At the r2SCAN level, an O atom (bonded to 1 In, 1 Ga and 1 Zn; 2.54 Å from the defect) at interstitial H (charge -1; as a hydroxyl; nearest metals Ga at 2.5 Å, In at 2.6 Å, In at 2.8 Å, In at 2.8 Å and In at 3.1 Å) in low-density non-crystalline InGaZnO4 (mass density 5.24 g/cm³) (remark: such values missed their lab check; a learned potential made the glass; metals trap two of the electrons, and in HSE06 such forms are almost never as stable as charge +1) shows a C_Q(¹⁷O) of 4.42 MHz and a quadrupole asymmetry parameter η of 0.30.